DFT results

[SevenNet-l3i5 (machine-learned potential)] B3P2As in #25, neutral antisite As on the B sublattice (As(B)) (site 3 of 4), 24-atom cell, from the pure elements: ΔE_f = 1.46 eV
[TM] Zr-Ni-Cu compound ZrNi4Cu in #216, neutral Cu vacancy (V(Cu)), 24-atom cell, from the pure elements (remark: doubtful: it includes the strain energy of another functional's geometry): ΔE_f = 2.19 eV
[r²SCAN+rVV10] Cs2TlCl5 (cesium thallium chloride) in #107, neutral Tl vacancy (V(Tl)), 32-atom cell, from the pure elements (remark: doubtful: it includes the strain energy of another functional's geometry): ΔE_f = 4.45 eV
[r2SCAN] Ca6InO8 (calcium indium oxide) in #225, neutral O vacancy (V(O)) (5-fold site), 30-atom cell, from the pure elements: ΔE_f = 0.72 eV
[HSE06] RbTe (rubidium telluride) in #55, neutral Te self-interstitial (Te(i)), 32-atom cell, Te-rich (remark: doubtful: it includes the strain energy of another functional's geometry): ΔE_f = 1.28 eV
[PET-OMat-S (machine-learned potential)] V5RhSi2 (vanadium rhodium silicide) in #115, neutral Si vacancy (Vac(Si)), 32-atom cell, from the pure elements: ΔE_f = 4.07 eV
[BEEF-vdW] Tl3TaS3Se in #160, neutral Tl vacancy (V(Tl)), 32-atom cell, from the pure elements (remark: doubtful: it includes the strain energy of another functional's geometry): ΔE_f = 1.76 eV
[PET-OMAD-S (machine-learned potential)] Nb4ZnSnC2 (niobium zinc tin carbide) in #187, neutral antisite Zn on the Sn sublattice (Zn(Sn)), 32-atom cell, from the pure elements: ΔE_f = -0.04 eV
[HSE06] CaMgCu in Pbcm, neutral Ar interstitial, 24-atom cell, from the pure elements (remark: doubtful: it includes the strain energy of another functional's geometry): ΔE_f = 3.58 eV
[rMS-RPBEl] WIr2Rh in Amm2, neutral W vacancy (site 1 of 2), 32-atom cell, from the pure elements (remark: doubtful: it includes the strain energy of another functional's geometry): ΔE_f = 3.14 eV
[MS0] ordered Cd0.5Hg0.5Te in #6, neutral Cd vacancy (V(Cd)) (site 1 of 3), 24-atom cell, from the pure elements (remark: doubtful: it includes the strain energy of another functional's geometry): ΔE_f = 2.50 eV
[PET-OMat-S (machine-learned potential)] Co-Ni-Al compound Co5Ni2Al5 in #5, neutral antisite Co on the Al sublattice (Co(Al)) (next to 8 Al, 2 Co and 2 Ni), 36-atom cell, from the pure elements: ΔE_f = -0.48 eV
[r²SCAN-L] BaMgSi (barium magnesium silicide) in #62, neutral Si vacancy (V(Si)), 24-atom cell, from the pure elements (remark: doubtful: it includes the strain energy of another functional's geometry): ΔE_f = 2.08 eV
[PET-OMat-S (machine-learned potential)] Ta-Mo-Co compound TaMoCo4 in #12, neutral antisite Co on the Mo sublattice (Co(Mo)), 36-atom cell, from the pure elements: ΔE_f = 0.62 eV
[SG4] Pd-Ag-Cu-Sn compound PdAgCu4Sn2 in #6, neutral antisite Pd on the Ag sublattice (Pd(Ag)), 32-atom cell, from the pure elements (remark: doubtful: it includes the strain energy of another functional's geometry): ΔE_f = -0.81 eV
[r²SCAN+D3(BJ)] Ca-Rh-Pt-Ga compound Ca2RhPt3Ga4 in #115, neutral interstitial C atom (C(i)), 30-atom cell, from the pure elements: ΔE_f = 3.03 eV